Simulation summary

With TM, we obtain for HfZrMo4O16 (Pm) (remark: doubtful: it includes the strain energy of another functional's geometry) a ΔE_mix vs. Pmn21 ZrMo2O8 and Pmn21 HfMo2O8 of 0.058 meV per atom.